Computed values

[r2SCAN] Cu₂ZnO₄ (space group No. 156): mean Bader charge on copper atoms = 1.41 e, mean Bader charge on zinc atoms = 1.38 e, mean Bader charge on oxygen atoms = -1.05 e
[r2SCAN+rVV10] wurtzite mercury sulfide: mean Bader charge on mercury atoms = 0.60 e, mean Bader charge on sulfur atoms = -0.60 e
[r2SCAN] tantalum arsenide (space group No. 187): mean Bader charge on tantalum atoms = 1.20 e, mean Bader charge on arsenic atoms = -1.20 e
[r2SCAN] Sc5Rh2Pt (space group I4/mcm): mean Bader charge on scandium atoms = 1.46 e, mean Bader charge on rhodium atoms = -2.10 e, mean Bader charge on platinum atoms = -3.08 e